Calculated properties

| formula | space group | system | method | remark | result | measured |
|---|---|---|---|---|---|---|
| Mn3Si | Fm-3m | - | rSCAN | - | electronic DOS in a window of about ±0.2 eV centered on the Fermi energy 0.478 states/eV per atom; avg. Fermi velocity vF 2.797 10⁵ m/s; spin polarisation in the vicinity of the Fermi level -72.31 %; largest on-site spin moment 1.723 μ_B | ordered moment 1.72 μB (DO3, for Mn, B site) |
| Nb2InO6 | C2/m | - | HSE | - | electronic DOS in a window of about ±0.2 eV centered on the Fermi energy 0.226 states/eV per atom | - |
| YIn2Ga2As5 | Immm | - | GGA-PBEsol | - | electronic DOS in a window of about ±0.2 eV centered on the Fermi energy 0.517 states/eV per atom | - |
| Sc2CuGeO5 | P3m1 | - | r2SCAN+rVV10 | - | electronic DOS in a window of about ±0.2 eV centered on the Fermi energy 0.264 states/eV per atom; spin polarisation in the vicinity of the Fermi level -53.74 %; largest on-site spin moment 0.401 μ_B | - |
| Ti5Au | P4/mmm | - | BLYP | - | electronic DOS in a window of about ±0.2 eV centered on the Fermi energy 1.218 states/eV per atom | - |
| MoCu2 | I4/mmm | - | GGA-PBEsol | - | electronic DOS in a window of about ±0.2 eV centered on the Fermi energy 0.635 states/eV per atom; avg. Fermi velocity vF 5.332 10⁵ m/s; Voigt–Reuss–Hill shear modulus 70.42 GPa; E_VRH 189.6 GPa; VRH Poisson's ratio 0.346; polycrystalline longitudinal elastic wave velocity vl 5.538 km s⁻¹ | - |
| ScPd5Sb | P4/mmm | - | HSE | - | electronic DOS in a window of about ±0.2 eV centered on the Fermi energy 0.169 states/eV per atom | - |
| Tl2MgH4 | I4/mmm | - | GGA-PBEsol | - | electronic DOS in a window of about ±0.2 eV centered on the Fermi energy 0.063 states/eV per atom | - |
| Hf6ZnBi2 | P-62m | - | GGA-PBEsol | - | electronic DOS in a window of about ±0.2 eV centered on the Fermi energy 0.423 states/eV per atom; Voigt–Reuss–Hill shear modulus 59.86 GPa; E_VRH 153.4 GPa; elastic stiffness coefficient c11 201.3 GPa; elastic stiffness coefficient c12 88.87 GPa; elastic stiffness coefficient c13 80.70 GPa | - |
| Y3Ru2In | P4/mmm | +2% uniaxial strain along [100] | HSE | - | electronic DOS in a window of about ±0.2 eV centered on the Fermi energy 0.406 states/eV per atom; energy difference ΔE with respect to the unstrained lattice 3.274 meV atom⁻¹; stress along the uniaxial loading direction (positive for tension) 2.699 GPa | - |
| Y2PdAg | Fm-3m | - | AM05 | - | electronic DOS in a window of about ±0.2 eV centered on the Fermi energy 0.729 states/eV per atom; avg. Fermi velocity vF 5.133 10⁵ m/s | - |
| WAlO4 | Cmmm | -0.75% biaxial strain in the (001) plane | r2SCAN-L | - | electronic DOS in a window of about ±0.2 eV centered on the Fermi energy 0.169 states/eV per atom; energy difference ΔE with respect to the unstrained lattice 2.092 meV atom⁻¹; mean in-plane stress (negative in compression) -3.921 GPa | - |
| Hf4N5 | C2/m | - | GGA-PBEsol | - | electronic DOS in a window of about ±0.2 eV centered on the Fermi energy 0.167 states/eV per atom | - |
| SbNiF6 | R-3 | at 6 GPa | SCAN | - | electronic DOS in a window of about ±0.2 eV centered on the Fermi energy 0.227 states/eV per atom; spin polarisation in the vicinity of the Fermi level -85.55 %; largest on-site spin moment 1.704 μ_B | - |
| CrRh5 | P4/mmm | -1.2% uniaxial strain along [100] | LDA | - | electronic DOS in a window of about ±0.2 eV centered on the Fermi energy 1.158 states/eV per atom | - |
| V4CrIr5 | P4/mmm | - | GGA-PBEsol | - | electronic DOS in a window of about ±0.2 eV centered on the Fermi energy 1.061 states/eV per atom | - |
| Sc6PtSe2 | P-62m | on the lattice of Sc6PtTe2 | SCAN+rVV10 | - | electronic DOS in a window of about ±0.2 eV centered on the Fermi energy 1.196 states/eV per atom | - |
| RuFeZn4 | Pmmm | - | r²SCAN | - | electronic DOS in a window of about ±0.2 eV centered on the Fermi energy 0.422 states/eV per atom; spin polarisation in the vicinity of the Fermi level -13.72 %; largest on-site spin moment 2.571 μ_B | - |
| Sc3S | R-3c | - | r²SCAN | doubtful: the average over energy may be far from the value at the Fermi level itself, and can even change the other way | electronic DOS in a window of about ±0.2 eV centered on the Fermi energy 1.125 states/eV per atom | - |
| SrMnSb | P4/nmm | at 4.5 GPa | LDA | - | electronic DOS in a window of about ±0.2 eV centered on the Fermi energy 1.065 states/eV per atom; spin polarisation in the vicinity of the Fermi level -55.62 %; largest on-site spin moment 3.166 μ_B | - |
| Sc2RuPt | Fm-3m | - | LAK | - | electronic DOS in a window of about ±0.2 eV centered on the Fermi energy 0.241 states/eV per atom; avg. Fermi velocity vF 5.281 10⁵ m/s | - |
| SrCa3Cu4 | P3m1 | +1% [1-100] uniaxial strain | LDA | - | electronic DOS in a window of about ±0.2 eV centered on the Fermi energy 0.528 states/eV per atom | - |
| Y4PtTe3 | Cmmm | - | LDA | - | electronic DOS in a window of about ±0.2 eV centered on the Fermi energy 0.578 states/eV per atom | - |
| TiSn2S2Te2Se2 | C2/m | ε_biax = -3% in the (100) plane | HSE06+D3(BJ) | - | electronic DOS in a window of about ±0.2 eV centered on the Fermi energy 0.160 states/eV per atom | - |
| TaW6Ru | P4/mmm | - | optB88-vdW+SOC | - | electronic DOS in a window of about ±0.2 eV centered on the Fermi energy 0.729 states/eV per atom | - |
| GeSiC | Ima2 | pressure: 3 GPa | GFN1-xTB (tight binding) | doubtful: it relaxed to a cell whose proportions differ from the given one's by over 8% | electronic DOS in a window of about ±0.2 eV centered on the Fermi energy 0.264 states/eV per atom | - |
| TaWGe | P-62m | - | MS-B86bl | - | electronic DOS in a window of about ±0.2 eV centered on the Fermi energy 0.328 states/eV per atom | - |
| MnFe5Ga4 | P4/mmm | - | LDA | - | electronic DOS in a window of about ±0.2 eV centered on the Fermi energy 1.163 states/eV per atom; spin polarisation in the vicinity of the Fermi level -12.03 %; largest on-site spin moment 1.695 μ_B; magnetocrystalline anisotropy energy (positive for an easy axis) -0.008 meV atom⁻¹; magnetocrystalline anisotropy energy density (positive for an easy axis) -0.123 MJ/m³; local orbital moment on the most magnetic species 0.010 μ_B | - |
| LuCuBi2 | P4/nmm | - | HSE | - | electronic DOS in a window of about ±0.2 eV centered on the Fermi energy 0.300 states/eV per atom | - |
| V2NbGa2 | P4/mbm | -2.4% uniaxial strain along [110], other dimensions held | r2SCAN+SOC | - | electronic DOS in a window of about ±0.2 eV centered on the Fermi energy 0.459 states/eV per atom | - |
| MgCu2WN4 | I-42m | +3% [100] uniaxial strain | TPSS | - | electronic DOS in a window of about ±0.2 eV centered on the Fermi energy 0.678 states/eV per atom | - |
| WCo2Ni | I-4m2 | - | r²SCAN | - | electronic DOS in a window of about ±0.2 eV centered on the Fermi energy 0.698 states/eV per atom; avg. Fermi velocity vF 2.616 10⁵ m/s; spin polarisation in the vicinity of the Fermi level 5.60 %; largest on-site spin moment 1.461 μ_B | - |